Within PBE, a (112̄0)-oriented surface of Ga₃Al₂P₃As₂ [R3m] (thickness t = 7.8 Å) is found to have an ionization potential of 5.41 eV.
Within PBE+D3(BJ), a sheet of ordered MoS₁.₅Te₀.₅ [P2₁/m] (1 layer thick) (remark: doubtful) is found to have an ionization potential of 5.03 eV.
A sheet of Bi₃SbTe₆ [Cm] (thickness of 2 layers) was studied in PBEsol+D3, where its ionization potential equals 4.98 eV.
A (101̄0)-oriented surface of greenockite (CdS) (thickness t = 10.7 Å) was studied in PBE, where its ionization potential equals 5.91 eV. In experiments on CdS (P63mc), the ionisation energy is 7.21 eV.
Within PBE0@PBE, a sheet of Ge₂NBr [Pmn2₁] (thickness of 2 layers) is found to have an ionization potential of 6.10 eV.
Within PBE0@PBE, a (110)-oriented surface of zincblende ZnSe [F4̄3m] (thickness t = 10.0 Å) is found to have an ionization potential of 6.74 eV. When it is measured, the ionisation energy is 6.82 eV ((110) face, photothreshold).
Within PBE, a (112̄0)-oriented surface of SnSi₅ (tin silicide) [P3m1] (slab thickness 7.9 Å, H-passivated) is found to have an ionization potential of 4.70 eV.
Within r2SCAN, a (110) film of InP (about 8 Å thick) is found to have an ionization potential of 5.46 eV.
Within PBEsol+D3(BJ), the (11-20) surface of AlBN2 [R3m] (7.1 Å film) is found to have an ionization potential of 4.86 eV.
A sheet of MoSSe [Imm2] (thickness of 2 layers) was studied in PBE+D3(BJ), where its ionization potential equals 5.18 eV.
A (112̄0)-oriented surface of MnZnOTe [P3m1] (thickness t = 5.9 Å) was studied in LDA+U, where its ionization potential equals 5.37 eV.
Within PBE+D3(BJ), a sheet of K₂Pb₃C₃O₉F₂ [P6₃/mmc] (thickness of 2 layers) is found to have an ionization potential of 5.10 eV.